Simulation summary

With r2SCAN+rVV10, we obtain for a shorted FeCAP made of (001)-oriented Pca21 HfO2 and (100)-oriented, oxygen-terminated RuO2 electrodes (8 cation planes thick, rutile RuO2 strained to fit the film, abrupt single-domain model, polarization counted from cubic fluorite) (remark: this method missed its lab check; an electrode reconstructed; sensitive to spin; includes any change in the interface's bonding) an n-type Schottky barrier for P away from the electrode relative to P toward it of 1.71 eV, an electron barrier for polarization away from the electrode minus that for polarization toward it, with the difference scaled to a thick film of 2.73 eV and an effective screening length of 0.221 Å.

With spin-polarized r2SCAN+rVV10 on geometries relaxed without spin, we obtain for a shorted FeCAP made of (001)-oriented Pca21 Hf0.5Zr0.5O2 and (111)-oriented, titanium-terminated TiN electrodes (abrupt monodomain MFM stack, ordered alloy of 8 cation layers, rs-TiN strained to the ferroelectric's lattice, P with respect to cubic fluorite) (remark: the same calculation in r2SCAN+rVV10 missed its lab check; includes any change in the interface's bonding) an n-type Schottky barrier for P away from the electrode relative to P toward it of 0.30 eV.

Calculations on tetragonal-phase (P4mm) KNbO3(001) with SrO-terminated SrVO3(001) top and bottom contacts shorted together (thickness 17 cation planes, terminated by NbO2, SrVO3 in the cubic perovskite structure strained to match the ferroelectric, abrupt junctions, single-domain state) with PBEsol on r2SCAN+rVV10 geometries (remark: the same calculation in r2SCAN+rVV10 missed its lab check; sensitive to the k-mesh; carriers spilled into the film in r2SCAN+rVV10, so barriers and fields reflect a pinned band edge, not the interface; includes any change in the interface's bonding) yield an n-type Schottky barrier for P away from the electrode relative to P toward it of 0.12 eV.

With TASK on r2SCAN+rVV10 geometries, we obtain for tetragonal-phase (P4mm) PbTiO3(001) with RuO2-terminated SrRuO3(001) top and bottom contacts shorted together (thickness 25 cation planes, terminated by PbO, SrRuO3 in the cubic perovskite structure strained to match the ferroelectric, abrupt junctions, single-domain state) (remark: the same calculation in r2SCAN+rVV10 missed its lab check; carriers spilled into the film in r2SCAN+rVV10, so barriers and fields reflect a pinned band edge, not the interface; includes any change in the interface's bonding) an n-type Schottky barrier for P away from the electrode relative to P toward it of 1.60 eV.

Calculations on an MFM capacitor at V = 0 (film: Pca21 Hf0.5Zr0.5O2 (001), both electrodes: Mo (110)) (8 cation planes thick, ordered alloy, bcc Mo strained to fit the film, abrupt single-domain model, polarization counted from cubic fluorite, with Nb in place of all the outermost cations and 1/2 O added for each outermost cation at its top interface, at the bottom electrode) with r2SCAN+rVV10 (remark: this method missed its lab check; includes any change in the interface's bonding) yield an n-type Schottky barrier for P away from the electrode relative to P toward it of 0.22 eV, an electron barrier for polarization away from the electrode minus that for polarization toward it, with the difference scaled to a thick film of 0.24 eV and an effective screening length of 0.019 Å.

Calculations on a short-circuited NiSi2(111)/GaN(0001)/NiSi2(111) capacitor with a wurtzite film and Si-terminated electrodes (8 cation monolayers, fluorite-structured NiSi2 epitaxially strained to the film, atomically sharp interfaces, single domain) with PBEsol with a finer k-mesh on r2SCAN+rVV10 geometries (remark: the same calculation in r2SCAN+rVV10 missed its lab check; carriers spilled into the film in r2SCAN+rVV10, so barriers and fields reflect a pinned band edge, not the interface; includes any change in the interface's bonding) yield an n-type Schottky barrier for P away from the electrode relative to P toward it of -0.97 eV.

With PBEsol with a finer k-mesh on r2SCAN+rVV10 geometries, we obtain for an MFM capacitor at V = 0 (film: Pca21 Hf0.5Zr0.5O2 (001), both electrodes: W (110)) (8 cation planes thick, ordered alloy, bcc W strained to fit the film, abrupt single-domain model, polarization counted from cubic fluorite, with 1/6 O removed for each outermost cation at its top interface, at the top electrode) (remark: the same calculation in r2SCAN+rVV10 missed its lab check; includes any change in the interface's bonding) an n-type Schottky barrier for P away from the electrode relative to P toward it of -0.14 eV.

With LDA on r2SCAN+rVV10 geometries, we obtain for a short-circuited NbN(111)/Ga0.67Sc0.33N(0001)/NbN(111) capacitor with a wurtzite film and Nb-terminated electrodes (t_FE = 8 cation layers, ordered alloy (minority-cation zigzag chains), B1-NbN strained to match the FE, single domain, abrupt electrode/FE interfaces) (remark: the same calculation in r2SCAN+rVV10 missed its lab check; the electrode is strained by up to 6.2%; includes any change in the interface's bonding) an n-type Schottky barrier for P away from the electrode relative to P toward it of 0.17 eV.

With RPBE on r2SCAN+rVV10 geometries, we obtain for a short-circuited capacitor of tetragonal P4mm PbTiO3(001) with Rh-terminated RhAl(001) electrodes (16 cation planes thick, ending in TiO2 below and PbO above, CsCl-type RhAl strained to fit the film, abrupt single-domain model, at the top electrode) (remark: the same calculation in r2SCAN+rVV10 missed its lab check; the electrode is strained by up to 7.8%; carriers spilled into the film in r2SCAN+rVV10, so barriers and fields reflect a pinned band edge, not the interface; includes any change in the interface's bonding) an n-type Schottky barrier for P away from the electrode relative to P toward it of 0.17 eV.

With LDA on r2SCAN+rVV10 geometries, we obtain for a shorted capacitor of tetragonal (P4mm) PbZr0.5Ti0.5O3 (001) between Cu(001) electrodes (17 cation planes thick, ending in PbO, ordered alloy, fcc Cu strained to fit the film, single domain) (remark: the same calculation in r2SCAN+rVV10 missed its lab check; an interface reacted; includes any change in the interface's bonding) an n-type Schottky barrier for P away from the electrode relative to P toward it of 0.15 eV.

Calculations on a short-circuited metal-insulator-metal stack (metal: Al(111), insulator: wurtzite Al0.67Sc0.33N(0001)) (8 cation planes thick, ordered alloy with zigzag chains of the rarer cation, fcc Al strained to fit the film, abrupt single-domain model, with 2/3 N added for each outermost cation at its top interface, at the bottom electrode) with TASK on r2SCAN+rVV10 geometries (remark: the same calculation in r2SCAN+rVV10 missed its lab check; an electrode reconstructed; includes any change in the interface's bonding) yield an n-type Schottky barrier for P away from the electrode relative to P toward it of -0.20 eV.

With TASK on r2SCAN+rVV10 geometries, we obtain for a tetragonal P4mm BaTiO3(001) ferroelectric capacitor with Ir(001) electrodes under short-circuit boundary conditions (17 cation planes thick, ending in BaO, fcc Ir strained to fit the film, abrupt single-domain model) (remark: the same calculation in r2SCAN+rVV10 missed its lab check; carriers spilled into the film in r2SCAN+rVV10, so barriers and fields reflect a pinned band edge, not the interface; includes any change in the interface's bonding) an n-type Schottky barrier for P away from the electrode relative to P toward it of -1.25 eV.